Relaxed structures from a DFT study of the reaction Te (adatom) + P (top layer) → Te (top layer) + P (adatom) (an adatom's exchange into the top layer) on clean GaP(110)

They can include metastable forms and reference structures, such as a clean host or a free molecule. Learned potentials proposed many of the starting structures, and made any amorphous part.

A slab (Ga30H12P30Te), relaxed in r2SCAN+rVV10 with the first 24 atoms held:
73
Lattice="11.5332 0 0 0 10.8736 0 0 0 22.5" pbc="T T F"
H 1.922 3.625 6
H 5.767 3.625 6
H 9.611 3.625 6
H 1.922 9.062 6
H 5.767 9.062 6
H 9.611 9.062 6
H 0 0.534 6.114
H 3.844 0.534 6.114
H 7.689 0.534 6.114
H 0 5.97 6.114
H 3.844 5.97 6.114
H 7.689 5.97 6.114
P 0 1.359 7.282
P 3.844 1.359 7.282
P 7.689 1.359 7.282
Ga 1.922 2.718 7.282
Ga 5.767 2.718 7.282
Ga 9.611 2.718 7.282
P 0 6.796 7.282
P 3.844 6.796 7.282
P 7.689 6.796 7.282
Ga 1.922 8.155 7.282
Ga 5.767 8.155 7.282
Ga 9.611 8.155 7.282
P 1.916 4.01 9.213
P 5.773 4.011 9.215
P 9.612 3.999 9.23
Ga 3.844 5.361 9.165
Ga 7.698 5.375 9.186
Ga 11.524 5.375 9.186
P 9.61 9.449 9.222
P 1.916 9.458 9.207
P 5.774 9.458 9.208
Ga 3.845 10.806 9.171
Ga 7.695 10.814 9.176
Ga 11.527 10.811 9.175
P 3.847 1.29 11.123
P 7.694 1.252 11.148
P 11.527 1.256 11.142
Ga 1.901 2.637 11.107
Ga 5.791 2.639 11.108
P 7.699 6.719 11.13
P 11.521 6.719 11.13
P 3.843 6.754 11.062
Ga 1.9 8.086 11.095
Ga 5.786 8.085 11.094
Ga 9.61 8.095 11.135
Ga 9.61 2.65 11.15
P 1.935 4.089 12.973
P 5.753 4.094 12.975
Ga 3.847 10.674 12.961
P 9.611 4.071 13.062
Ga 3.842 5.532 13.07
P 5.759 9.35 13.062
P 1.932 9.353 13.06
P 9.615 9.433 13.097
Ga 0.03 10.769 13.116
Ga 7.663 10.764 13.12
Ga 0.012 5.458 13.162
Ga 7.679 5.457 13.164
Ga 9.61 2.293 14.529
Ga 1.713 2.446 14.53
Ga 5.965 2.445 14.529
Ga 9.616 7.696 14.677
Ga 2.034 7.837 14.891
Ga 5.655 7.828 14.889
P 7.717 1.143 15.167
P 11.502 1.138 15.169
P 0.055 6.595 15.234
P 7.643 6.597 15.234
Te 3.842 1.153 15.334
P 3.853 6.067 15.338
P 3.844 8.102 16.338
